| crystal | space group | functional | density [g/cm³] | energy above competing phases [meV/atom] | cohesive energy [eV/atom] |
|---|---|---|---|---|---|
| WAg2CaS4 | #143 | r²SCAN | 5.49 | 79 | 4.37 |